formula & symmetry & functional & result \\
\hline
CsIn4I5 & R-3m & WC & harmonic mean of the directional hole effective masses 0.443 m₀; G$_{VRH}$ 6.99 GPa; Hill Young's modulus E$_H$ 18.78 GPa; c$_{11}$ 29.96 GPa; c$_{12}$ 11.65 GPa \\
Sb$_2$SSe$_2$ & R3m, rhombohedral & r2SCAN-L & harmonic mean of the directional hole effective masses 0.755 m₀ \\